a mean-field microkinetic model on optB88-vdW//rev-vdW-DF2 (worse than guessing on published processes) run on three-step thermal Ni ALD on Ni(111) with Ni(iPr-dad)2 as the precursor, then O2, then CH3OH as co-reactants, doses: 10 Pa for 2 s then 100 Pa for 10 s then 100 Pa for 10 s, with 5 s purges, iPr-dad: 1,4-diisopropyl-1,4-diazabutadiene (remark: this model missed its lab check; the model has no sink for the precursor's carbon, so any that stays limits growth; saturation is unsure, as dense layers rebuild the surface; self-limited growth, with solid C favoured) finished: net GPC (Ni, 200 °C) = 0.41 atoms/nm²